Compound & System & Functional & Remark & Nuclear quadrupole interaction constant C_Q(¹¹⁵In) [MHz] & η (EFG) \\
\hline
amorphous InGaZnO4 cooled from the melt at 3 K/ps & In atom (neighbours O at 2.00, 2.01, 2.20, 2.21 and 2.39 Å; nearest metal Zn at 3.08 Å; 3.88 Å from the defect) at an O vacancy (charge +2; the missing O was bonded to 2 Ga and 1 Zn; nearest metals Ga at 1.9 Å, Ga at 2.0 Å, Zn at 2.7 Å, Zn at 2.8 Å and Zn at 3.2 Å) & LAK on r2SCAN geometries & such values missed their lab check, which had only other elements; a learned potential made the glass & -469 & 0.16 \\